{"compound": "a-SiO2 with a surface OH coverage of 4.1 per nm²", "system": "Mo(CO)6 adsorbed on a full inhibitor layer of benzotriazole (bound by benzotriazole + OH* → C6H4N3* + H2O; 2.1 per nm²), 1.45 nm² supercell", "method": "r²SCAN+rVV10", "remark": "one patch of a glass that a learned potential made; the slab has a lower form", "d_min(O_molecule–H_inhibitor) [angstrom]": 2.48, "z(Mo, precursor) − z(top heavy atom, undisturbed layer) [angstrom]": -0.2, "net charge of the adsorbed molecule by Bader charge analysis [e]": -0.03}
{"compound": "clean TiN(100) surface", "system": "RuO4 adsorbed on a full inhibitor layer of butanethiol (bound by BuSH → C4H9S* + ½ H2; 5.6 per nm²), less one molecule per cell,, 1.78 nm² supercell", "method": "r²SCAN+rVV10", "remark": "its electronic state is in doubt; the adsorbed precursor is ionized, so this holds only at about one per cell; the reference layer relaxed to a lower form", "d_min(O_molecule–H_inhibitor) [angstrom]": 2.45, "z(Ru, precursor) − z(top heavy atom, undisturbed layer) [angstrom]": 0.9, "net charge of the adsorbed molecule by Bader charge analysis [e]": -0.46}